Simulation summary

wurtzite ZnO [P63mc], P on O's site, net spin 0 μB at charge +1 and 1 μB at charge 0; HSE (remark: one charge is never the lowest (negative U); a lower electronic state was found; one vibration describes it poorly; from an extrapolated curve; such values missed their lab check); S_HR in charge state 0, from the geometry of charge state +1 82
α-Al2O3, Te(O), total magnetization (μB): 0 for q = 0, 1 for q = -1; DD-r²SCAN (remark: one charge is never the lowest (negative U); one vibration describes it poorly; such values missed their lab check); S_HR in charge state 0, from the geometry of charge state -1 92; effective phonon energy ħΩ in charge state 0, along the 0/-1 configuration coordinate 27 meV; effective phonon energy ħΩ in charge state -1, along the 0/-1 configuration coordinate 32 meV; emission bandwidth at 0 K for hole capture by a center of charge -1 0.68 eV
diamond cubic Si [Fd-3m], Al on Si's site next to interstitial O, net spin 0 μB at charge +1 and 1 μB at charge 0; HSE (remark: one charge is never the lowest (negative U); one vibration describes it poorly; from an extrapolated curve; such values missed their lab check); S_HR in charge state +1, from the geometry of charge state 0 17; S_HR in charge state 0, from the geometry of charge state +1 41
beta-Si3N4, H(i)–Si(N) complex, on N bonded to 3 Si at 1.74 Å on average, magnetization 0 μB per cell at charge 0 and 1 μB per cell at charge -1; DD-r²SCAN (remark: one charge is never the lowest (negative U); one vibration describes it poorly; such values missed their lab check); S_HR in charge state 0, from the geometry of charge state -1 38; effective phonon energy ħΩ in charge state 0, along the 0/-1 configuration coordinate 44 meV; S_HR in charge state -1, from the geometry of charge state 0 22; effective phonon energy ħΩ in charge state -1, along the 0/-1 configuration coordinate 44 meV; emission bandwidth at 0 K for hole capture by a center of charge -1 0.62 eV
monoclinic ZrO2 [No. 14], As(Zr), total magnetization (μB): 0 for q = +1, 1 for q = 0; HISS (remark: one charge is never the lowest (negative U); one vibration describes it poorly; such values missed their lab check); S_HR in charge state +1, from the geometry of charge state 0 44; effective phonon energy ħΩ in charge state +1, along the +1/0 configuration coordinate 51 meV; S_HR in charge state 0, from the geometry of charge state +1 70; effective phonon energy ħΩ in charge state 0, along the +1/0 configuration coordinate 32 meV
α-quartz SiO2 [P3221], P on Si's site next to Sn on Si's site, net spin 0 μB at charge +1 and 1 μB at charge 0; r²SCAN (remark: one vibration describes it poorly; such values missed their lab check); S_HR in charge state +1, from the geometry of charge state 0 90; effective phonon energy ħΩ in charge state +1, along the +1/0 configuration coordinate 19 meV; S_HR in charge state 0, from the geometry of charge state +1 57; effective phonon energy ħΩ in charge state 0, along the +1/0 configuration coordinate 24 meV; emission bandwidth at 0 K for hole capture by a center of charge 0 0.61 eV
HfZrO4 [No. 7], v(Hf), total spin moment of 0 μB in the -2 charge state and 1 μB in the -3 charge state, with a metastable structure in the -3 charge state; HSE (remark: a lower electronic state was found; one charge is never the lowest (negative U); one vibration describes it poorly; such values missed their lab check); S_HR in charge state -2, from the geometry of charge state -3 33; effective phonon energy ħΩ in charge state -2, along the -2/-3 configuration coordinate 88 meV; effective phonon energy ħΩ in charge state -3, along the -2/-3 configuration coordinate 50 meV